DFT results

the gas-phase dissociative electron attachment e⁻ + La(CF3)2 → La(CF3)⁻ (rearranged) + CF3; PBE0-D3(BJ)//ωB97X-D3(BJ) (remark: not checked against measurements; the neutral has a lower form); thermodynamic threshold energy at 0 K: 0.41 eV
the gas-phase dissociative electron attachment e⁻ + SeH(iPr) → SeH⁻ + iPr; r2SCAN-D4//ωB97X-D3(BJ) (remark: not checked against measurements); thermodynamic threshold energy at 0 K: 0.24 eV
gas-phase electron-impact dissociative ionization MgI(OH) + e⁻ → OH⁺ + MgI + 2e⁻; B2GP-PLYP-D3(BJ)//ωB97X-D3(BJ) (remark: not checked against measurements); thermodynamic threshold energy at 0 K: 17.47 eV
gas-phase dissociative ionization e⁻ + SiMe2(NH2) → SiMe(NH2) + CH3⁺ + 2 e⁻; CCSD(T)//ωB97X-D3(BJ) (remark: not checked against measurements); thermodynamic threshold energy at 0 K: 11.84 eV